Simulation summary

formula; space group; functional; effective mass of holes in the a–b plane [m_0]; hole eff. mass (c direction) [m_0]
CaHg4F10; I4/m; r2SCAN meta-GGA; 10; 8.9